Calculated properties

With mBEEF, we obtain for As(Se) (site 2 of 2) in ordered Mg0.5Zn0.5Se [Pmc21, no. 26] (1 in 16) (remark: doubtful: it includes the strain energy of another functional's geometry) a substitution energy E_sub of 2.6 eV.
Calculations on the (10-11) surface plane of Al7In6 [R-3m, no. 166] (9.5 Å film) with DFT (PBEsol) yield a surface formation energy of 0.7 J/m2.
Calculations on LaB2C [R-3m, no. 166] with DFT (LDA) yield an average DOS within approximately ±0.4 eV of the Fermi level of 0.303 states/eV per atom.
Calculations on Bi substituting for Te (site 2 of 3) in Ba2GaTe4 [P21/m] (1 in 16) with hybrid DFT (HSE06) (remark: doubtful: the k-mesh, or the interpolation on it, may be too coarse) yield an average DOS within approximately ±0.4 eV of the Fermi level of 0.210 states/eV per atom.
With AM05, we obtain for Ti2CSi [P63/mmc] an average DOS within approximately ±0.4 eV of the Fermi level of 0.376 states/eV per atom.
Calculations on In2SbTe [P4/mmm] with MS-B86bl yield an average DOS within approximately ±0.2 eV of the Fermi level of 0.335 states/eV per atom and an avg. Fermi velocity vF of 10.04 10⁵ m/s.
Calculations on a neutral N vacancy (site 6 of 8) in Y2Sc5InN8 [R3m] (48-atom cell, from the pure elements) with DFT (r2SCAN) (remark: doubtful) yield an E_form of 2.3 eV.
With DFT (r2SCAN), we obtain for W9TlSi17 [C2] a calculated energy gap between occupied and unoccupied states of 0.000 eV.
Calculations on O(Se) in stannite-type CZTSe (1 in 16) with HISS yield a calculated widest DOS gap near the Fermi level EF of 0.783 eV and a calculated energy gap between occupied and unoccupied states of 0.783 eV. In experiments on undoped Cu2ZnSnSe4 (kesterite), the band gap is 1.0 eV (direct).
Calculations on the (110) surface plane of ordered NbW0.5Mo0.5 [P4/mmm, no. 123] (4.5 Å film) with PET-OMat-S (machine-learned potential) yield a surface formation energy of 2.5 J/m2.
Calculations on Ca3PbAg4Bi4 [Cm] with hybrid DFT (HSE06) yield a calculated energy band gap of 0.0 eV.
With DFT (r2SCAN), we obtain for the (100) surface plane of AlInCu2Se4 [I-42m, no. 121] (8.5 Å film) an IP of 5.0 eV.
With PBEsol+DMFT, we obtain for PtFe5 [P-1] a largest local d moment surviving at long times in the paramagnet of 2.152 μ_B and a max. d-shell μ_inst of 2.543 μ_B.
Calculations on Cu2Au2Cs4TeSe2S [P1, no. 1] with hybrid DFT (HSE06) yield a calculated energy band gap of 2.5 eV.
Calculations on a neutral Ti vacancy (site 1 of 4) in Ti4Nb3 [P21/m] (28-atom cell) with DFT (r2SCAN) yield an average DOS within approximately ±0.4 eV of the Fermi level of 1.336 states/eV per atom.
Calculations on AuSr2N [R3m, no. 160] with optB88-vdW (remark: doubtful: it includes the strain energy of another functional's geometry) yield an E_f of -1.0 eV/atom.
With DFT (PBEsol), we obtain for a neutral Sb vacancy (5-fold site) in LaIrRhSb2 [P4/nmm] (30-atom cell) an average DOS within approximately ±0.4 eV of the Fermi level of 0.653 states/eV per atom.
With PBEsol+SOC, we obtain for MgAg4Al2 [R-3m] a calculated energy band gap of 0.0 eV.
With HLE16, we obtain for rutile GeO2 [P42/mnm] a calculated widest DOS gap near the Fermi level EF of 2.082 eV and a calculated energy gap between occupied and unoccupied states of 2.082 eV. In the lab, it shows a band gap of 4.6 eV (rutile).
Calculations on the (11-20) surface plane of InAgAu2Co [P3m1, no. 156] (6.5 Å film) with HISS yield a calculated energy band gap of 0.0 eV.
Calculations on a freestanding sheet of nickel selenide [P-3m1, no. 164] (1 layer) with BEEF-vdW yield a WF of 5.0 eV.
Calculations on the (100) surface plane of Ir2TaScCa [I-4m2, no. 119] (4.3 Å film) with MS-B86bl yield an average DOS within approximately ±0.2 eV of the Fermi level of 1.047 states/eV per atom.
With hybrid DFT (HSE06), we obtain for the (101) surface plane of TiMg [P4/nmm, no. 129] (13.7 Å film) a WF of 3.6 eV.
Calculations on the (001) surface plane of magnesium orthogermanate [Fddd, no. 70] (10.8 Å film) with DFT (PBEsol) yield a surface formation energy of 1.1 J/m2.